First-principles data

compound  symmetry  functional  calculated bandgap energy [eV]
ordered Ag2Te0.5S0.5  Imma, no. 74  HSE06 hybrid DFT  0.00
C15H13KN2OS2  P-1, no. 2  HSE06 hybrid DFT  3.01